Computed values

clean tungsten (110) surface, bis(ethylcyclopentadienyl)ruthenium adsorbed on a full inhibitor layer of (dimethylamino)trimethylsilane (bound by SiMe3(NMe2) → SiC5H14N* + ½ H2; 2.0 per nm²), less one molecule per cell,, simulation cell cross-section 1.48 nm² | r2SCAN+rVV10 | d_min(C_molecule–W_surface) 2.31 Å | vertical position of the precursor's Ru atom relative to the topmost non-hydrogen atom of the unperturbed layer, positive above -0.6 Å | adsorbate net charge from Bader analysis -0.56 e